formula & space group & method & Co–O nearest-neighbor distance [Å] & Nb–O nearest-neighbor distance [Å] & Rh–O nearest-neighbor distance [Å] \\
\hline
tetragonal CoRhNbO$_6$ & P4$_2$nm, No. 102 & r2SCAN+U & 1.87 & 1.93 & 1.97 \\